{"formula": "TS of the protolysis IrF6(g) + CH3SH(g) → Ir(CH3S)F5(g) + HF(g)", "case": "quartet path, step 2 of 2", "xc": "ωB97X-D3(BJ)", "d(Ir–F) for the bond broken by the reaction [Å]": 2.25, "iridium-fluorine bond order from Mayer analysis for the bond that the reaction breaks": 0.28, "d(H–S) for the bond broken by the reaction [Å]": 3.81, "hydrogen-sulfur bond order from Mayer analysis for the bond that the reaction breaks": 0.00, "d(Ir–S) for the bond formed by the reaction [Å]": 3.32, "Ir-S MBO (bond formed on reaction)": 0.21}
{"formula": "gas-phase silylation Ni(CH2CHCH2)Cp + Si2Cl6 → Ni(SiCl3)Cp + SiCl3CH2CHCH2", "xc": "transition-state theory with Eckart tunneling on PBE0-D3(BJ)//ωB97X-D3(BJ)", "remark": "not checked against measurements; needs a change of spin, so may be far slower; another path, which needs no crossing of spins, may set the rate; a far lower saddle may exist", "base-10 logarithm of the bimolecular rate constant in cm³ molecule⁻¹ s⁻¹ for the triplet path at 100 °C in the high-pressure limit": -27.2, "base-10 logarithm of the bimolecular rate constant in cm³ molecule⁻¹ s⁻¹ for the triplet path at 200 °C in the high-pressure limit": -24.6, "base-10 logarithm of the bimolecular rate constant in cm³ molecule⁻¹ s⁻¹ for the triplet path at 300 °C in the high-pressure limit": -22.9, "base-10 logarithm of the bimolecular rate constant in cm³ molecule⁻¹ s⁻¹ for the triplet path at 400 °C in the high-pressure limit": -21.7}
{"formula": "cubic yttrium oxide", "sg": "Ia-3, no. 206", "case": "Y-site Zr, charge 0, spin 1/2, on the Y site with 6 O at a mean 2.28 Å, about C3 symmetry, nucleus: Zr with 6 O at 2.17 to 2.25 Å, part of the defect and with the most spin", "xc": "HSE06", "remark": "hardly checked against measurements for such a metal; much of the isotropic part may be the PAW potential's error; the isotropic part is numerically unsure by about 3 MHz; the orbital term is left out, and may be large; the isotropic part lacks core polarization", "isotropic ⁹¹Zr HFCC [MHz]": -58.3}
{"formula": "TiB2", "sg": "P6/mmm", "case": "Cr on Ti's site", "xc": "optB86b-vdW on r2SCAN geometries", "remark": "not checked against measurements; may not be converged with the cell's size", "dissolution energy of Cr with elemental bulk Cr and Ti as reference states [eV]": 2.59}
{"formula": "extra Mo atom in borophosphosilicate glass with 3 B and 2 P per 14 Si", "case": "net charge 0, mean of the cells", "xc": "r²SCAN", "remark": "the glass is a bond-switching model", "QTAIM charge of Mo at the transition state of migration [e]": 1.72, "net spin moment at the transition state of migration [μB]": 0.0, "shortest interatomic distance to Mo at the migration transition state [Å]": 1.67, "E_strain(TS) of the amorphous host, migration [eV]": 11.80}
{"formula": "the aqueous cleavage of the Si-O bond of Si(OH)F2-OSiH3 (a cluster model of SiO2) by water", "case": "1 further explicit water, in pure water, associative path", "xc": "ωB97M-V/SMD//B3LYP-D4", "remark": "this method missed its lab check", "contribution of the gas-phase electronic energy to Δ‡G at T = 25 °C [kJ/mol]": 81.5, "solvation contribution to the Gibbs free energy of activation (implicit solvent, 25 °C) [kJ/mol]": -70.7, "ΔZPVE term in ΔG‡ (25 °C) [kJ/mol]": 11.4, "thermal enthalpy contribution to the Gibbs free energy of activation at 25 °C [kJ/mol]": -5.6, "entropy term (-TΔS) of the free energy barrier at 25 °C [kJ/mol]": 47.0}
{"formula": "aluminum nitride", "sg": "P63mc, no. 186", "case": "interstitial C at the threading screw (c-type) dislocation, pure screw, b = [0001] along its own line, minimum-energy core found, single defect in a cell 10.0 Å long along the line", "xc": "r²SCAN", "remark": "not checked against measurements", "-1/-2 charge-state transition energy in the bulk crystal, away from the dislocation, referenced to the bulk valence band edge [eV]": 3.68}
{"formula": "MoOF4 + TiCl4 → MoOClF3 + TiCl3F ligand-exchange transition state in the gas phase", "case": "singlet PES", "xc": "ωB97X-D3(BJ)", "Ti···F separation in the nascent bond [Å]": 2.30, "Mayer bond order of the incipient Ti···F bond": 0.16}
{"formula": "cobalt substituted for silicon at the (113) twin boundary in C54-structured TiSi2", "case": "one impurity atom per 0.72 nm², a being the shortest cell edge and c the longest", "xc": "RPBE", "remark": "not checked against measurements", "energy of the solute at its most stable segregation site minus that on a substitutional site in bulk TiSi2 [eV]": -2.41}
{"formula": "Se substituted for the threefold N of a dangling bond backed by two Al and one Ga, near the interface of Si3N4 with the polar faces of Al0.25Ga0.75N", "case": "interface 2 (Si3N4 on N-polar Al0.25Ga0.75N(000-1)), 1.0 Å into the Al0.25Ga0.75N", "xc": "HSE06", "remark": "one site in one model; shallow levels aren't counted; the carrier is trapped on other atoms nearby; its depth differs with its charge", "lowest-energy charge state with the Fermi level at the Al0.25Ga0.75N valence band edge [e]": 2, "charge state with the lowest formation energy for E_F at the CBM of Al0.25Ga0.75N [e]": 0.00}
{"formula": "a (100) superlattice of rutile TiO2 and SnO2", "case": "7 and 1 cation planes in turn, stress-free, space group P2/m, the ideal rutile cell's axes", "xc": "LDA", "remark": "the same calculation in r2SCAN+rVV10 missed its lab check; the rutile cell can't hold a distortion that may lower it; functionals disagree on whether it's polar; undoped rutile TiO2 comes out much too soft", "soft-mode wavenumber along a [cm-1]": 197, "soft-mode wavenumber along b [cm-1]": 146, "wavenumber of the soft transverse optical phonon polarised along c [cm-1]": 56, "fraction of the a-axis ionic permittivity due to the soft mode": 0.72, "ratio of the soft-mode dielectric strength to the ionic permittivity along b": 0.90, "soft-mode share of the c-axis lattice permittivity": 0.24}
{"formula": "substitutional N on an O site near the amorphous Al2O3/amorphous InGa3Zn2O8 interface", "case": "0.2 Å into the amorphous InGa3Zn2O8 from interface 1, at a site bonded to 1 Al + 1 Ga + 1 Zn, Fermi level at the VBM of amorphous InGa3Zn2O8, against N2 molecules and O2 molecules", "xc": "r²SCAN", "remark": "one site in one model; not checked against measurements", "formation energy (q = 0) [eV]": 4.60, "formation energy (q = -1) [eV]": 6.19}
{"formula": "Ir thermal ALD process Ir(CH2CHCH2)3/O2/H2 on Ir(100)", "case": "doses: 10 Pa for 2 s then 100 Pa for 10 s then 100 Pa for 10 s, with 5 s purges", "xc": "a mean-field microkinetic model on r2SCAN+rVV10//rev-vdW-DF2 (worse than guessing on published processes)", "remark": "this model missed its lab check; the model has no sink for the precursor's carbon, so any that stays limits growth; self-limited growth", "net per-cycle Ir growth at 200 °C [atoms/nm²]": 1.3, "net per-cycle Ir growth at 300 °C [atoms/nm²]": 1.2, "net per-cycle Ir growth at 400 °C [atoms/nm²]": 1.1}
{"formula": "monolayer CuInP2Se6 in the CuInP2S6 structure", "case": "at -4% biaxial strain, relaxed from a polar start, dipole pointing down", "xc": "PBEsol", "remark": "the same calculation in r2SCAN+rVV10 missed its lab check; it has no polar well", "mobile cation height relative to the layer center, up positive [Å]": -0.002}
{"formula": "reaction Ni(acac)2* → Ni(acac)* + acac* on Ni/Si-terminated NiSi(111) precovered with 2.6 Si per nm²", "case": "1.54 nm² cell, acac: acetylacetonate", "xc": "rev-vdW-DF2", "remark": "this method missed its lab check on clean surfaces' barriers; DFT didn't follow the whole path; it binds differently on the clean surface; the clean surface's value is doubtful", "change in apparent activation energy relative to the clean surface, both measured from the gas phase [eV]": 0.78}
{"formula": "amorphous InZnO_x (In/Zn = 2/1)", "case": "O atom (neighbours In at 2.11 Å (which has 4 O), In at 2.18 Å (6 O), In at 2.19 Å (5 O), In at 2.23 Å (5 O); 2.67 Å from the defect) at an O vacancy holding one H (charge -1; as H on metal; the missing O was bonded to 3 In; nearest metals In at 1.7 Å, In at 1.9 Å, In at 2.2 Å, In at 3.3 Å and In at 3.7 Å)", "xc": "r2SCAN ΔSCF", "remark": "not checked against measurements; a learned potential made the glass; it may ionize in a larger cell; metals trap two of the electrons, and in HSE06 such forms are almost never as stable as charge +1; without the cell's charged background, about 0.2 eV higher per unit of positive charge", "O 1s XPS binding energy shift vs. the mean over O atoms in the defect-free film [eV]": 0.15}
{"formula": "3C-silicon carbide", "case": "Si-site Zn, 3C polytype, charge -1, spin 1/2, about C3v symmetry, nucleus: Si with 4 C at 1.88 to 1.89 Å, 3.43 Å from the atom with the most spin, mean of 3 alike", "xc": "r2SCAN on HSE06 geometries", "remark": "the isotropic part lacks core polarization", "Fermi-contact hyperfine coupling a for silicon-29 [MHz]": 3.83, "anisotropic HF interaction constant b for ²⁹Si (defined by A∥ = a + 2b) [MHz]": -0.31}
{"formula": "amorphous Al2O3 on amorphous SiO2", "case": "O atom (bonded to 2 Si at 1.62 to 1.63 Å with an angle of 136°; 4.8 Å from the defect's centre; 2.6 Å into the amorphous SiO2 from the interface) at an O vacancy (charge 0; 4.8 Å into the amorphous SiO2 from the interface) in a stack", "xc": "PBEsol ΔSCF on HSE06 geometries", "remark": "atoms' shifts narrowly missed their lab check; one small model of the interface; includes this model's interface dipole", "ΔBE(O 1s) vs. the interior mean of defect-free amorphous Al2O3 [eV]": 0.65, "ΔE_init(O 1s) relative to the mean binding energy inside defect-free a-Al2O3 [eV]": 0.22, "ΔBE(O 1s), final-state component, w.r.t. avg. BE inside defect-free a-Al2O3 [eV]": 0.43}
{"formula": "monoclinic HfO2", "sg": "P21/c", "case": "Zr on Hf's site next to Zr on Hf's site, charge -1, spin 1/2, about C1 symmetry, nucleus: Hf with 7 O at 2.05 to 2.25 Å, 5.76 Å from the atom with the most spin", "xc": "r2SCAN on HSE06 geometries", "remark": "hardly checked against measurements for such a metal; the isotropic part lacks core polarization", "Hf-177 isotropic HFCC [MHz]": 12.5, "dipolar ¹⁷⁷Hf hyperfine coupling constant T (A∥ = a_iso + 2T) [MHz]": -0.34}
{"formula": "Mo/o-Hf0.5Zr0.5O2/Mo stack in short circuit ((001)-oriented Pca2_1 film, (110)-oriented metal)", "case": "8 cation planes thick, ordered alloy, bcc Mo strained to fit the film, abrupt single-domain model, polarization counted from cubic fluorite, with Al in place of the metal of the electrode's first plane at its top interface, polarized toward the top interface, at the interface that the polarization points toward", "xc": "r2SCAN+rVV10", "remark": "not checked against measurements", "vertical distance between the outermost film cations and the electrode's surface plane [Å]": 2.63, "electrode rumpling (first atomic layer) [Å]": 0.43, "net charge of the nearer electrode half by Bader partitioning, normalised to interface area [e/nm²]": 2.71, "mean QTAIM charge of the outermost O atoms in the film [e]": -1.48, "maximum protrusion of film oxygen beyond the film's outermost cations [Å]": 1.08}
{"formula": "wurtzite Al0.67Sc0.33N(0001) capacitor with short-circuited Mo(110) electrodes", "case": "8 cation planes thick, ordered alloy with zigzag chains of the rarer cation, bcc Mo strained to fit the film, single domain, with Si in place of all the outermost cations at its top interface", "xc": "PBEsol with a finer k-mesh on r2SCAN+rVV10 geometries", "remark": "not checked against measurements; an interface reacted", "areal energy difference ΔE/A (polarised up minus polarised down) [J/m²]": -0.35}
{"formula": "diffusion of subsurface S toward the Si-terminated TaSi2(10-12) surface", "case": "from the preferred subsurface site in the top 2.15 Å to the preferred adsorption site, at 1.0 S atoms per nm²", "xc": "rev-vdW-DF2 + harmonic transition-state theory", "remark": "not checked against measurements; a host atom moved far off its site; metastable, as a structure with a displaced host atom lies over 1 eV lower; a lower route may have been missed", "log₁₀[k(200 °C)/s⁻¹]": 7.4, "log₁₀[k(300 °C)/s⁻¹]": 8.3, "log₁₀[k(400 °C)/s⁻¹]": 9.0}
{"formula": "amorphous In2O3", "case": "In atom (bonded to 5 O; 3.97 Å from the defect) at an O vacancy (charge 0; the missing O was bonded to 4 In; nearest metals In at 1.8 Å, In at 1.9 Å, In at 2.2 Å, In at 2.9 Å and In at 3.5 Å)", "xc": "HSE06 on r2SCAN geometries", "remark": "such values missed their lab check, which had only other elements; a learned potential made the glass; it may ionize in a larger cell; the sign means little, as η is near 1", "quadrupole coupling constant C_Q of ¹¹⁵In [MHz]": 120}
{"formula": "gas-phase formation of GeCl(NH2)3 and HCl from GeCl2(NH2)2 and NH3 by protonolysis", "xc": "ωB97X-D3(BJ)", "singlet TS entropy relative to isolated reactants (T = 298 K, p = 1 bar) [J/(mol K)]": -158.6, "vibrational zero-point component of Δ‡H on the singlet PES referenced to the separated reactants [kJ/mol]": -3.4}